Computed values

Mo native oxide, modeled as a-MoO3 with 4.1 OH/nm², reaction OH* + H2 → H* + H2O, 1.46 nm² periodic slab model by rev-vdW-DF2//r2SCAN+rVV10 (remark: not checked against measurements; one patch of a glass that a learned potential made; other bonds change too) → reaction energy (from the separated reactants to the separated products) 1.89 eV, desorption energy of the gaseous product 0.82 eV